First-principles data

Crystal & Symmetry & Functional & Formation energy [eV/atom] \\
\hline
MgGeIn$_{2}$O$_{5}$ & P3m1 & RPA@r2SCAN & -1.65 \\